| Compound | Case | Method | Remark | Result |
|---|---|---|---|---|
| amorphous In-Zn-O with In:Zn = 1:1 | In atom (neighbours O at 2.00, 2.13, 2.25 and 2.32 Å; H at 1.80 and 2.36 Å; nearest metal Zn at 2.96 Å; 1.8 Å from the defect) at an O vacancy holding two H (charge 0; as two H on metals; the missing O was bonded to 4 In; nearest metals In at 2.1 Å, In at 2.2 Å, In at 2.2 Å, In at 2.3 Å and Zn at 3.5 Å) | HSE06 ΔSCF on r2SCAN geometries | not checked against measurements; a learned potential made the glass | core-level In 3d binding-energy shift (relative to its element's mean in the defect-free film) 0.02 eV |
| Pt_2 cluster supported on a MoS2 monolayer | best structure from the search, no reaction with the substrate | DFT-PBEsol | the same calculation in r2SCAN+rVV10 missed its lab check; the program warned about an electronic state | binding energy per atom against free atoms (positive if bound) 3.77 eV |
| Si(100)-(2×1), with one Cl on each dimer atom | etch step (*Si)2(*SiCl)SiCl + HCl(g) → (*Si)2SiCl2 + *SiHCl (HCl breaking the Si-Si dimer bond), 1.18 nm² cell | transition-state theory on RPBE//r2SCAN+rVV10 | r2SCAN+rVV10 missed its lab check on barriers; a lower path may exist | log10 of the rate of crossing the barrier in s⁻¹ (from the gas at 1 Torr, per free site, 25 °C) -36.3; log10 of the rate of crossing the barrier in s⁻¹ (from the gas at 1 Torr, per free site, 250 °C) -19.6; log10 of the rate of crossing the barrier in s⁻¹ (from the gas at 1 Torr, per free site, 600 °C) -10.6 |
| single gas-phase pair of neutral Te and Lu atoms | lowest state identified, spin-unrestricted SCF | scalar-relativistic r2SCAN | - | expectation value of S² (0.4 Å apart) 0.75; expectation value of S² (0.45 Å apart) 0.75; expectation value of S² (0.5 Å apart) 0.76; expectation value of S² (0.6 Å apart) 0.76; expectation value of S² (0.7 Å apart) 0.76; expectation value of S² (0.8 Å apart) 0.75 |
| shorted thin-film capacitor of wurtzite-structured Al0.67Sc0.33N(0001) with Ti-terminated TiN(111) as top and bottom electrodes | 8 cation planes thick, ordered alloy with zigzag chains of the rarer cation, at +2% biaxial strain, rock-salt TiN strained to fit the film, abrupt single-domain model, at the interface that the polarization points away from | r2SCAN+rVV10 | not checked against measurements | areal density of contacts from the film's N to the electrode's Ti 24.3 per nm²; shortest length of contacts from the film's N to the electrode's Ti 2.22 Å; mean length of contacts from the film's N to the electrode's Ti 2.32 Å; areal density of contacts from the film's Al to the electrode's Ti 13.9 per nm²; shortest length of contacts from the film's Al to the electrode's Ti 2.61 Å; mean length of contacts from the film's Al to the electrode's Ti 2.84 Å |
| polar orthorhombic (Pca21) ZrO2 with In on 6.25% of the cation sites and Ta on 6.25% of the cation sites | stress-free, single Zr28In2Ta2O64 special quasirandom structure, collective polarization reversal through the Pbcm intermediate with oxygen crossing the cation planes | r2SCAN+rVV10 | this method missed its lab check; real films switch at far lower fields | intrinsic coercive field from the path's steepest slope (forward) 13.8 MV/cm; intrinsic coercive field from the path's steepest slope (backward) 13.6 MV/cm |
| a-HfO2 on a-Al2O3 | Hf atom (bonded to 5 O at 2.03 to 2.31 Å; 2.1 Å from the defect's centre; 2.8 Å into the amorphous HfO2 from the interface) at an O vacancy (charge -1; spin moment 1 μB; 1.7 Å into the amorphous HfO2 from the interface) in a stack | HSE06 ΔSCF | atoms' shifts narrowly missed their lab check; one small model of the interface; the mean of any spin-split line; includes a wider rearrangement of the stack; the frozen core made Hf's shifts 21% too large in test molecules | core-level Hf 4f binding-energy shift (relative to the mean line inside the amorphous HfO2 without the defect) -1.25 eV |
| bare W(110) slab | reaction C5H7O2* + NH3 → Hacac + NH2* at a full inhibitor layer of acetylacetone (enol) (bound by Hacac → C5H7O2* + ½ H2; 2.7 per nm²), 1.48 nm² supercell | rev-vdW-DF2//r2SCAN+rVV10 | r2SCAN+rVV10 missed its lab check on layers' densities and losses | activation barrier (from the adsorbed state) 0.88 eV; transition-state energy (relative to the separated reactants) 0.52 eV; reaction energy (from the separated reactants to the adsorbed products) 0.20 eV; reaction energy (from the separated reactants to the separated products) 1.67 eV; desorption energy of the gaseous product 1.47 eV |